DFT results

Calculations on tetragonal Ni2IrMgC [#123] with DFT-PBEsol yield an elastic constant C33 of 546.6 GPa, an elastic constant C44 of 66.23 GPa, a Drude plasma energy (mean over directions) of 3.733 eV, a Drude plasma energy (in the basal plane) of 3.422 eV, a Drude plasma energy (along c) of 4.287 eV and a resistivity times mean free path, ρλ (mean over directions) of 12.82 10⁻¹⁶ Ω m².

Calculations on V2W3CN4 [P3m1] with DFT-PBEsol yield an elastic constant C33 of 873.5 GPa, an elastic constant C44 of 205.1 GPa, a Poisson's ratio (Hill average) of 0.234, a longitudinal speed of sound in a polycrystal of 7.497 km/s, a transverse speed of sound in a polycrystal of 4.417 km/s and an elastic Debye temperature of 688.6 K.